Calculated properties

Formula & Symmetry & System & Method & Remark & Result \\
\hline
BaAuO$_{2}$ & P6$_{3}$/mmc & - & TM & - & mean density of states in a window of roughly ±0.4 eV centred on E$_{F}$ 1.107 states/eV per atom \\
PbCd$_{5}$S$_{3}$Te$_{3}$ & Cm & neutral $\mathrm{V_{Cd}}$ (site 4 of 5), 36-atom cell & HSE06 & - & computed widest gap in the density of states around E$_{F}$ 0.967 eV; computed ε(lowest unoccupied) − ε(highest occupied) 0.000 eV \\
α′-Ag$_{3}$In & Pm$\bar{3}$m & (111) surface, 4.8 Å film & BEEF-vdW & doubtful: the k-mesh, or the interpolation on it, may be too coarse & mean density of states in a window of roughly ±0.2 eV centred on E$_{F}$ 0.136 states/eV per atom \\
gadolinium ditelluride & P4/nmm & (100) surface, 8.8 Å film & HISS & - & computed band gap 0.8 eV \\
Sc4PdGa3 & Pmm2 & neutral Ga vacancy (site 3 of 3), 32-atom cell, from the pure elements & optB88-vdW & doubtful: it includes the strain energy of another functional's geometry & energy of formation 2.0 eV \\
In2AlN2P & Pm & - & HSE06 & - & mean density of states in a window of roughly ±0.4 eV centred on E$_{F}$ 0.031 states/eV per atom \\
Ge$_{4}$P$_{5}$N$_{3}$ & R3 & - & SCAN & - & mean density of states in a window of roughly ±0.4 eV centred on E$_{F}$ 0.179 states/eV per atom \\
Sr$_{2}$PdIn$_{2}$Sn$_{4}$ & I4/mmm & (101) surface, 17.0 Å film & r2SCAN & - & mean density of states in a window of roughly ±0.2 eV centred on E$_{F}$ 0.434 states/eV per atom \\